Simulation summary

According to r2SCAN+rVV10, Li2RhCu in Pmmm has a plasma frequency along a of 5.96 eV, a plasma frequency along b of 2.85 eV, a plasma frequency along c of 7.06 eV and a highest plasma frequency of any direction of 7.06 eV.